formula & symmetry & case & theory & remark & result \\
\hline
Mg$_{3}$Mn$_{3}$Se$_{4}$Te$_{2}$ & #156 & - & DFT (PBEsol) & not the ground state & net magnetization 1.23 μB/atom \\
Li2Cd2PSb & R3m & - & SevenNet-l3i5 (machine-learned potential) & - & volume 22.1 Å³ per atom \\
TaTiGeSi$_{3}$ & #5 & - & DFT (PBEsol) & - & volume 14.4 Å³ per atom \\
Cu$_{2}$ZrP$_{2}$ & #164 & fixed Cu$_{2}$ZrAs$_{2}$ cell & DFT (PBEsol) & - & minimum optical phonon frequency ω$_{min}$ at the Γ point (imaginary modes negative) 87.20 cm-1 \\